Compound	System	Theory	Remark	−log K_a at 25 °C
the aqueous equilibrium [WO2(OH)2(H2O)2] ⇌ [WO3(OH)]⁻ + 2 H2O + H⁺	-	r2SCAN-D4/SMD//B3LYP-D4 with no outer waters and a literature proton hydration energy	the same calculation in ωB97M-V/SMD missed its lab check; the method's mean absolute error on like measurements is 4.0 log units	1.4
H⁺ release from C6H6O2 forming C6H5O2⁻ in aqueous medium	ligand, in any protonation state: catecholate	r2SCAN-D4/SMD//B3LYP-D4 with 12 explicit outer waters	the method's mean absolute error on like measurements is 2.0 log units	6.9